Calculated properties

ωB97M-V//ωB97X-D3(BJ) run on gaseous NbO(OH), name: hydroxooxoniobium (remark: a ground state's spin is unsure) finished: Nb 4d share of the extra electron's orbital in the relaxed anion = 48 %, Nb 5s share of the extra electron's orbital in the relaxed anion = 30 %, O 2p share of the extra electron's orbital in the relaxed anion = 6 %, share of the extra electron's orbital in the relaxed anion that lies outside the free atoms' occupied shells = 15 %, root-mean-square radius of the extra electron's orbital in the relaxed anion = 1.9 Å
ωB97M-V//ωB97X-D3(BJ) run on gaseous Nb(O)H, name: hydridooxoniobium (remark: a ground state's spin is unsure) finished: Nb 4d share of the extra electron's orbital in the relaxed anion = 38 %, Nb 5s share of the extra electron's orbital in the relaxed anion = 27 %, H 1s share of the extra electron's orbital in the relaxed anion = 7 %, O 2p share of the extra electron's orbital in the relaxed anion = 5 %, share of the extra electron's orbital in the relaxed anion that lies outside the free atoms' occupied shells = 23 %, root-mean-square radius of the extra electron's orbital in the relaxed anion = 2.0 Å
ωB97M-V//ωB97X-D3(BJ) run on gaseous NbF2Cl3, name: trichlorodifluoroniobium finished: Nb 4d share of the extra electron's orbital in the relaxed anion = 66 %, Cl 3p share of the extra electron's orbital in the relaxed anion = 25 %, share of the extra electron's orbital in the relaxed anion that lies outside the free atoms' occupied shells = 7 %, root-mean-square radius of the extra electron's orbital in the relaxed anion = 1.6 Å
ωB97M-V//ωB97X-D3(BJ) run on gaseous NbF5(C2H4), name: (ethylene)pentafluoroniobium finished: Nb 4d share of the extra electron's orbital in the relaxed anion = 51 %, C 2p share of the extra electron's orbital in the relaxed anion = 22 %, F 2p share of the extra electron's orbital in the relaxed anion = 18 %, share of the extra electron's orbital in the relaxed anion that lies outside the free atoms' occupied shells = 7 %, root-mean-square radius of the extra electron's orbital in the relaxed anion = 1.7 Å
ωB97M-V//ωB97X-D3(BJ) run on gaseous NbO(OMe)2, name: dimethoxooxoniobium finished: Nb 4d share of the extra electron's orbital in the relaxed anion = 57 %, Nb 5s share of the extra electron's orbital in the relaxed anion = 37 %, root-mean-square radius of the extra electron's orbital in the relaxed anion = 1.9 Å
ωB97M-V//ωB97X-D3(BJ) run on gaseous Nb(NtBu)(OH)3, name: (tert-butylimido)trihydroxoniobium finished: Nb 4d share of the extra electron's orbital in the relaxed anion = 68 %, Nb 5s share of the extra electron's orbital in the relaxed anion = 12 %, O 2p share of the extra electron's orbital in the relaxed anion = 7 %, share of the extra electron's orbital in the relaxed anion that lies outside the free atoms' occupied shells = 6 %, root-mean-square radius of the extra electron's orbital in the relaxed anion = 1.6 Å
ωB97M-V//ωB97X-D3(BJ) run on gaseous NbBr, name: niobium monobromide (remark: a ground state's spin is unsure) finished: Nb 4d share of the extra electron's orbital in the relaxed anion = 86 %, Br 4p share of the extra electron's orbital in the relaxed anion = 6 %, share of the extra electron's orbital in the relaxed anion that lies outside the free atoms' occupied shells = 7 %, root-mean-square radius of the extra electron's orbital in the relaxed anion = 1.6 Å
ωB97M-V//ωB97X-D3(BJ) run on gaseous NbMe3, name: trimethylniobium finished: Nb 4d share of the extra electron's orbital in the relaxed anion = 92 %, H 1s share of the extra electron's orbital in the relaxed anion = 6 %, root-mean-square radius of the extra electron's orbital in the relaxed anion = 1.4 Å
ωB97M-V//ωB97X-D3(BJ) run on gaseous Nb(OEt)4, name: tetraethoxoniobium finished: Nb 4d share of the extra electron's orbital in the relaxed anion = 68 %, Nb 5s share of the extra electron's orbital in the relaxed anion = 27 %, root-mean-square radius of the extra electron's orbital in the relaxed anion = 1.7 Å
ωB97M-V//ωB97X-D3(BJ) run on gaseous NbCl5(AsH3), name: (arsine)pentachloroniobium finished: Nb 4d share of the extra electron's orbital in the relaxed anion = 67 %, Cl 3p share of the extra electron's orbital in the relaxed anion = 27 %, share of the extra electron's orbital in the relaxed anion that lies outside the free atoms' occupied shells = 5 %, root-mean-square radius of the extra electron's orbital in the relaxed anion = 1.7 Å